Simulation summary

G0W0 from HSE06 predicts that Ag2RhCO2F6 (space group No. 2) (start: HSE06) has a G₀W₀(HSE06) fundamental gap of 3.76 eV, a G0W0/HSE06 lowest spin-allowed direct bandgap of 3.76 eV, a spin splitting of the conduction band edge (HSE06+G0W0) of 0.00 eV and a VBM spin splitting (G0W0, HSE06 starting point) of 0.00 eV.
r2SCAN meta-GGA gives ZnAlGeN3 (space group No. 9) a V/N of 11.1 Å³/atom.
PET-OMat, harmonic, on a structure that the potential relaxed and DFT didn't gives Zn3NiTe5 (space group No. 143) a lowest zone-center optical phonon frequency (MLIP, imaginary shown as negative) of 8 cm^-1, a highest zone-centre mode wavenumber from an ML force field neglecting LO/TO splitting of 239 cm^-1, a lowest phonon frequency at cell-doubling wavevectors from a machine-learning potential (negative if imaginary) of 4 cm^-1, a frequency of the most unstable phonon mode with a machine-learned interatomic potential (negative, or 0 if all modes are stable) of 0 cm^-1, a MLIP maximum phonon frequency of 239 cm^-1 and a MLIP-predicted mean phonon wavenumber of 118 cm^-1.
PBEsol+DMFT at 600 K with a fixed double counting, paramagnetic predicts that MgVCr2C2 (space group No. 194) (double counting: fixed, bands: pbesol, kelvin: 600) has a charge gap of the paramagnetic DMFT solution of 0.0 eV, a DMFT mass enhancement of 1.77, a DMFT Sommerfeld coefficient per mole of formula units of 19.1 mJ/(mol K²), a max. long-lived local moment m_z (DMFT, PM phase) of 0.81 μB and a largest instantaneous local magnetic moment along one axis from DMFT of 2.14 μB.
r2SCAN meta-GGA gives the (320) facet of CdBeSe2 (space group No. 33) a surface energy per unit area of 0.37 J/m^2.
r²SCAN+rVV10 predicts that Zn2(CO3)S (space group No. 33) has an E_form of -1.32 eV/atom.
r2SCAN meta-GGA predicts that KAg2F6 (space group No. 83) has a largest atom-resolved magnetic moment of 0.28 μB and a spontaneous magnetization of 0.00 T.
r²SCAN+rVV10 predicts that Hf2Si3 (space group No. 59) (treated as non-magnetic) has a V/N of 16.4 Å³/atom.